Computed values

Formula; Case; Method; Result
gas-phase oxidative addition of SiH₂Cl₂ to the iridium complex Ir(hfac)(CO)₂, yielding Ir(SiH₂Cl)(hfac)Cl(CO)₂; hfac: hexafluoroacetylacetonate; ωB97X-D3(BJ); "Si–Cl distance in the product (broken bond) 3.06 angstrom; Mayer bond order between the formerly bonded Si and Cl atoms in the product 0.11; r(Ir–Si) for the bond formed in the product 2.35 angstrom; Ir–Si Mayer bond order in the product (new bond) 0.86; r(Ir–Cl) for the bond formed in the product 2.33 angstrom; Ir–Cl Mayer bond order in the product (new bond) 0.77"
the reactant complex of the gas-phase oxidative addition NiCl2 + SiH2Cl2 → Ni(SiH2Cl)Cl3; triplet; ωB97X-D3(BJ); "length of the Si–Cl bond that is cleaved in the reaction 2.10 angstrom; Mayer bond order of the Si–Cl bond broken in the reaction 0.94; d(Ni–Si) for the bond formed by the reaction 3.52 angstrom; Mayer bond order of the Ni–Si bond formed in the reaction 0.00; d(Ni–Cl) for the bond formed by the reaction 2.39 angstrom; Mayer bond order of the Ni–Cl bond formed in the reaction 0.41"